Calculated properties

crystal  symmetry  method  electron DOS effective mass [m₀]  conduction band effective density of states Nc at room temperature [cm^-3]  CB1–CB2 separation within the CBM spin channel [eV]  hole effective mass mh* [m₀]  valence band DOS mass [m₀]  effective density of states at the valence band edge at room temperature [cm^-3]
K2CaMnI6  No. 148  r2SCAN+U+rVV10  3.4  1.6e+20  0.01  2.5  7.6  5.2e+20
Rb4PtP2  R-3m  r2SCAN+rVV10  1.8  6e+19  0.20  4.7  6.5  4.2e+20